crystal	system	functional	average transverse effective charge Z*T of Hf [e]	average transverse effective charge Z*T of O [e]
orthorhombic Pca2₁ HfO2	(001) layer biaxially strained by 0%	r2SCAN+rVV10	5.21	-2.60